Computed values

Calculations on Pt3TeS2Se3 [Cm, no. 8] (-2% uniaxial strain along [010]) with vdW-DF-cx yield a N(E) within ~0.2 eV of E_F of 0.118 states/eV per atom.